Simulation summary

With r2SCAN+D4, we obtain for rhombohedral In2Al5As4P3 (R3m, rhombohedral) (ε_biax = +1% in the (0001) plane) a computed smallest direct gap of 1.656 eV.
With vdW-DF2, we obtain for tetragonal ordered MgSe0.5Te0.5 (P4/mmm, tetragonal) a hole mass (harmonic mean over directions) of 0.560 m_e, a shear modulus (Hill average) of 30.72 GPa, a Young's modulus (Hill average) of 74.74 GPa, an elastic constant C11 of 88.81 GPa and an elastic constant C12 of 15.09 GPa.
With DFT (r2SCAN), we obtain for cubic MgLaYAl (F-43m, cubic) a formation energy of -0.31 eV/atom.
Calculations on Li2GeSe3 (Imm2) with DFT-LDA yield a volume of 22.3 Å³/atom.
Calculations on tetragonal VSe4 (P4/mcc, tetragonal) with hybrid DFT (HSE06) yield a volume of 20.6 Å³/atom.
Calculations on tetragonal MoNiSi2 (P4/nmm, tetragonal) with r2SCAN+SOC yield a density of states within about 0.2 eV of the Fermi level of 0.223 states/eV per atom.
With r2SCAN0, we obtain for tetragonal RbLiWO4 (I-4, tetragonal) (under uniaxial strain of -1.2% in the [001] direction) a computed band gap of 7.61 eV.
With DFT (r2SCAN), we obtain for rhombohedral MgHg3ZnTe5 (R3m, rhombohedral) (at 4.5 GPa) a volume of 30.9 Å³/atom.
With DFT (r2SCAN), we obtain for hexagonal V2CIn (P6_3/mmc, hexagonal) a lowest optical phonon at the zone centre (negative if imaginary) of 69.30 cm⁻¹.
Calculations on 4H-Ag (P63/mmc) (+2.4% uniaxial strain along [11-20]) with DFT (r2SCAN) (remark: without LO-TO splitting) yield a highest zone-center phonon of 168 cm-1.
Calculations on GaNbO4 (I-4) with PBEsol+DMFT yield a largest lasting moment of a d shell in the paramagnet of 0.000 μB and a largest instantaneous moment of a d shell of 1.389 μB.
Calculations on cubic TiNbVW (F-43m, cubic) with hybrid DFT (HSE06) yield a formation energy of 0.08 eV/atom.
With HSE03+SOC, we obtain for tetragonal CaScRh2 (P4/mmm, tetragonal) (using the CaYRh2 cell parameters) (remark: doubtful) a density of states within about 0.2 eV of the Fermi level of 0.374 states/eV per atom and a mean Fermi velocity of 6.043 10⁵ m/s.
With MS-B86bl, we obtain for tetragonal Sr2PdCuN (P4/mmm, tetragonal) a formation energy of -0.31 eV/atom.
With DFT-LDA, we obtain for tetragonal Li2BaBiP (I4mm, tetragonal) a volume of 22.9 Å³/atom.
With vdW-DF-C09, we obtain for orthorhombic Y2Se2Te (Immm, orthorhombic) a formation energy of -1.82 eV/atom.